Within HSE06 hybrid DFT, ScBiS3 [R3c] (-2% biaxial strain in the (0001) plane) is found to have an electron effective mass m* of 0.61 m0.